DFT results

Task: estimate the r2SCAN+rVV10 and r2SCAN result for RbAs (space group P212121).
Answer: elastic constant C11 38.3 GPa, elastic constant C12 11.1 GPa, elastic constant C13 12.2 GPa, elastic constant C22 29.3 GPa, elastic constant C23 11.5 GPa and elastic constant C33 29.6 GPa